Computed values

At the revTPSS level, tetragonal ordered MgZr$_{0.5}$Ti$_{0.5}$O$_3$ [P4/mmm, tetragonal] shows a volume of 13 A^3/atom.
At the PBEsol level, rhombohedral Sn$_3$PtS$_7$Te [R3m, rhombohedral] (uniaxial strain ∥ [0001]: +2%) shows a volume of 24 A^3/atom.